Task: estimate the rVV10 result for Te-site Br in SnPbSe2Te in R3m (1 of 7 replaced).
Answer: density of states within about 0.4 eV of the Fermi energy 0.498 states/eV per atom

Task: estimate the PBE result for Re3MoS4Te4 in R3m (remark: doubtful: the average over energy may be far from the value at the Fermi level itself, and can even change the other way).
Answer: density of states within about 0.4 eV of the Fermi energy 0.257 states/eV per atom

Q: What does r2SCAN give for Si-site Mg (site 1 of 6) in SiSn in P3m1 (5.56% Mg-doped)?
A: The density of states within about 0.4 eV of the Fermi energy is 0.200 states/eV per atom.

Q: What does rSCAN give for SnSi5C3Ge3 in Cm?
A: The density of states within about 0.4 eV of the Fermi energy is 0.092 states/eV per atom.

Task: estimate the LDA result for Si-site Ga (12-fold site) in C49 TiSi2 (12.5% Ga-doped).
Answer: density of states within about 0.4 eV of the Fermi energy 0.276 states/eV per atom

Q: What does PBE+D3(BJ) give for In substituting for Mo in MoVS2Te2 in P-6m2 (1 in 4)?
A: The density of states within about 0.4 eV of the Fermi energy is 0.605 states/eV per atom, the spin polarisation of the electronic states near the Fermi level is -8.49 %, the total spin moment ms of the cell is 3.996 μ_B and the maximum site-projected spin moment is 0.830 μ_B.

Task: estimate the PBEsol result for Ir-site Ag (next to 3 Ni, 1 Ru and 6 Si) in Ni2Ir3RuSi3 in P3m1 (1 of 12 replaced).
Answer: density of states within about 0.4 eV of the Fermi energy 0.685 states/eV per atom

Q: What does BLYP give for MoWGeSi3 in P4mm?
A: The density of states within about 0.4 eV of the Fermi energy is 0.139 states/eV per atom.

Task: estimate the r2SCAN result for a neutral Al vacancy (site 2 of 4) in Ti2NbAl9 in P-1 (24-atom cell).
Answer: density of states within about 0.4 eV of the Fermi energy 0.490 states/eV per atom

Q: What does GFN1-xTB (tight binding) give for a neutral vacancy (site 1 of 2) in R8 Ge (32-atom supercell)?
A: The density of states within about 0.4 eV of the Fermi energy is 0.309 states/eV per atom.

Task: estimate the LDA result for HfZrCN in P3m1.
Answer: density of states within about 0.4 eV of the Fermi energy 0.316 states/eV per atom

Task: estimate the AM05 result for W-site Bi in WRbKCl6 in F-43m (1 of 4 replaced).
Answer: density of states within about 0.4 eV of the Fermi energy 0.650 states/eV per atom

Task: estimate the vdW-DF-cx result for Nb substituting for Ta in W2Ta in P-3m1 (1 in 9).
Answer: density of states within about 0.4 eV of the Fermi energy 0.467 states/eV per atom

Q: What does PBEsol give for Nb-site Ta (site 1 of 2) in VNb2N3 in P-6m2 (8.33% Ta-doped)?
A: The density of states within about 0.4 eV of the Fermi energy is 0.201 states/eV per atom.

Task: estimate the MS2 result for As substituting for S (next to 3 Mo) in MoVS4 in P-6m2 (25% As).
Answer: density of states within about 0.4 eV of the Fermi energy 0.706 states/eV per atom

Q: What does PBE+SOC give for Ir3Ru in Pm-3m?
A: The density of states within about 0.4 eV of the Fermi energy is 0.991 states/eV per atom.

Q: What does PBE give for NiAs-type SnCu in P63/mmc?
A: The density of states within about 0.4 eV of the Fermi energy is 0.297 states/eV per atom.

Q: What does PBEsol give for Zr-site Ti in ZrTe in P-6m2 (12.5% Ti-doped)?
A: The density of states within about 0.4 eV of the Fermi energy is 0.341 states/eV per atom.

Q: What does PBEsol give for Pd6HfTh in P6_3/mmc?
A: The density of states within about 0.4 eV of the Fermi energy is 0.254 states/eV per atom and the mixing energy relative to ThPd3 and HfPd3 in the P63/mmc structure is 31.14 meV per atom.

Q: What does PBEsol give for Br-site Te in Ti2NF2Br in Pmmm (25% Te-doped)?
A: The density of states within about 0.4 eV of the Fermi energy is 0.353 states/eV per atom.

Q: What does r2SCAN+rVV10 give for Se-site Cl in CdI2-type PtSe2 (1 of 18 replaced)?
A: The density of states within about 0.4 eV of the Fermi energy is 0.270 states/eV per atom.

Task: estimate the LDA result for SnWS4 in Imma.
Answer: density of states within about 0.4 eV of the Fermi energy 0.393 states/eV per atom

Task: estimate the rev-vdW-DF2 result for a neutral N interstitial in rock-salt VC in Fm-3m (32-atom cell).
Answer: density of states within about 0.4 eV of the Fermi energy 0.482 states/eV per atom

Q: What does LDA give for body-centered cubic V?
A: The density of states within about 0.4 eV of the Fermi energy is 1.620 states/eV per atom.

Task: estimate the PBE result for HfTiN2 in P4/mmm.
Answer: density of states within about 0.4 eV of the Fermi energy 0.405 states/eV per atom

Q: What does rev-vdW-DF2 give for silver subfluoride (Ag2F) in P-3m1?
A: The density of states within about 0.4 eV of the Fermi energy is 0.125 states/eV per atom.

Task: estimate the r2SCAN result for Co6TiGe6 in P6/mmm.
Answer: density of states within about 0.4 eV of the Fermi energy 0.666 states/eV per atom

Q: What does PBEsol give for neutral antisite Se on the Ni sublattice in Ni4AlLiSe8 in I-4m2 (28-atom supercell)?
A: The density of states within about 0.4 eV of the Fermi energy is 0.601 states/eV per atom.

Task: estimate the PBE result for TaWS3Se in P3m1.
Answer: density of states within about 0.4 eV of the Fermi energy 0.346 states/eV per atom

Task: estimate the PBE result for a neutral Mo vacancy defect in MoWTa in P3m1 (27-atom supercell).
Answer: density of states within about 0.4 eV of the Fermi energy 0.645 states/eV per atom

Task: estimate the PBEsol result for Cu-site Au in ErCu2Y in Fm-3m (1 of 16 replaced).
Answer: density of states within about 0.4 eV of the Fermi energy 1.572 states/eV per atom, spin polarisation of the electronic states near the Fermi level -59.98 % and maximum site-projected spin moment 2.555 μ_B

Q: What does PW91 give for a neutral Te vacancy defect in BiCuOTe in P4/nmm (32-atom supercell)?
A: The density of states within about 0.4 eV of the Fermi energy is 0.127 states/eV per atom.